compound  system  theory  remark  gallium-69 hyperfine parameter along the principal axis of weakest coupling [MHz]  ⁶⁹Ga principal hyperfine coupling constant (second largest in magnitude) [MHz]  principal value of A(⁶⁹Ga) with the greatest magnitude [MHz]
hexagonal gallium mononitride  Vac_Ga-F_N pair, charge +2, spin 3/2, about Cs symmetry, nucleus: Ga with 4 N at 1.93 to 1.95 Å, 1.94 Å from the atom with the most spin, mean of 2 alike  HSE06  a state with opposed spins is lower; the ground state is unsure; the isotropic part lacks core polarization  -33.1  -33.7  -34.4